Computed values

WC predicts that Cs2GeBr4 (I4/mmm) has an elastic stiffness constant C33 of 34.80 GPa, an elastic stiffness constant C44 of 2.68 GPa, a polycrystalline Poisson's ratio ν (Hill average) of 0.333, a longitudinal sound velocity vl (polycrystalline) of 2.648 km/s, a transverse sound velocity vt of the polycrystalline aggregate of 1.325 km/s and a θD from elastic constants of 131.7 K.
r2SCAN gives Nb5C4N (R-3m) an elastic stiffness constant C33 of 525.9 GPa, an elastic stiffness constant C44 of 209.8 GPa, a polycrystalline Poisson's ratio ν (Hill average) of 0.237, a longitudinal sound velocity vl (polycrystalline) of 8.538 km/s, a transverse sound velocity vt of the polycrystalline aggregate of 5.013 km/s and a θD from elastic constants of 740.2 K.
HSE06+D3 predicts that COS (R3m) has an elastic stiffness constant C33 of 21.59 GPa, an elastic stiffness constant C44 of 1.51 GPa and a polycrystalline Poisson's ratio ν (Hill average) of 0.272.
r2SCAN predicts that Ru3Mo3Ni2 (P4mm) has an elastic stiffness constant C33 of 397.5 GPa, an elastic stiffness constant C44 of 155.5 GPa, a polycrystalline Poisson's ratio ν (Hill average) of 0.297, a longitudinal sound velocity vl (polycrystalline) of 6.359 km/s, a transverse sound velocity vt of the polycrystalline aggregate of 3.418 km/s and a θD from elastic constants of 476.3 K.
PBEsol gives YTiVIr2 (I-4m2, tetragonal) an elastic stiffness constant C33 of 246.3 GPa, an elastic stiffness constant C44 of 47.80 GPa, a polycrystalline Poisson's ratio ν (Hill average) of 0.361, a longitudinal sound velocity vl (polycrystalline) of 4.802 km/s, a transverse sound velocity vt of the polycrystalline aggregate of 2.236 km/s and a θD from elastic constants of 285.4 K.
LDA gives Rb3ClBr2 (P-3m1, trigonal) (in the unit cell of Cs3ClBr2) an elastic stiffness constant C33 of 17.34 GPa, an elastic stiffness constant C44 of 8.39 GPa, a polycrystalline Poisson's ratio ν (Hill average) of 0.203, a longitudinal sound velocity vl (polycrystalline) of 2.496 km/s, a transverse sound velocity vt of the polycrystalline aggregate of 1.524 km/s and a θD from elastic constants of 145.1 K.
rev-vdW-DF2 gives AlSCl (R3m, rhombohedral) an elastic stiffness constant C33 of 32.55 GPa, an elastic stiffness constant C44 of 6.85 GPa and a polycrystalline Poisson's ratio ν (Hill average) of 0.260.
r2SCAN gives BaRa2Ga3Si3H3 (R3, rhombohedral) an elastic stiffness constant C33 of 75.93 GPa, an elastic stiffness constant C44 of 41.65 GPa, a polycrystalline Poisson's ratio ν (Hill average) of 0.189, a longitudinal sound velocity vl (polycrystalline) of 4.280 km/s, a transverse sound velocity vt of the polycrystalline aggregate of 2.650 km/s and a θD from elastic constants of 312.1 K.